ScGa3O6 (Cm, no. 8)
functional: r²SCAN
shortest distance from O to its first shell of neighbours: 1.838 Å
longest distance from O to its first shell of neighbours: 2.072 Å

ZnI2O6 (P21, no. 4)
functional: r²SCAN
shortest distance from O to its first shell of neighbours: 1.819 Å
longest distance from O to its first shell of neighbours: 2.082 Å

theta-alumina
functional: GGA-PBEsol
shortest distance from O to its first shell of neighbours: 1.763 Å
longest distance from O to its first shell of neighbours: 2.002 Å

silica (SiO2) (C2, no. 5)
functional: GGA-PBE
shortest distance from O to its first shell of neighbours: 1.616 Å
longest distance from O to its first shell of neighbours: 1.652 Å